Simulation summary

BiTl$_{3}$I$_{4}$Br$_{2}$ (C2, monoclinic) was studied in r2SCAN shifted to the HSE06 gap+SOC, where its refractive index (589 nm, 20° from c) equals 2.87, its real part of the refractive index at 589 nm with the electric field 39° off the a axis equals 2.99 and its index of refraction along b at a wavelength of 589 nm equals 3.04.
PtSrGeO$_{6}$ (P$\bar{3}$1c, trigonal) was studied in r²SCAN, where its dE_g/dP equals -6.1 meV/GPa, its calculated hydrostatic deformation potential of the gap (dE_g/dlnV) equals 0.63 eV, its calculated logarithmic volume derivative of the minimum direct bandgap equals 0.64 eV, its logarithmic volume derivative of the magnetic moment equals 0.19 and its modulus of hydrostatic compression equals 103 GPa.
PuScO$_{4}$ (R$\bar{3}$m, rhombohedral) was studied in r²SCAN, where its on-site magnetic moment m_Pu equals 2.81 μB.
KNaAl$_{2}$O$_{9}$As$_{2}$ (Pnma, orthorhombic) was studied in r2SCAN shifted to the HSE06 gap, where its RI at 589 nm (along a) equals 1.65, its index of refraction along b at a wavelength of 589 nm equals 1.65 and its refractive index for 589 nm light polarised parallel to the c-axis equals 1.66.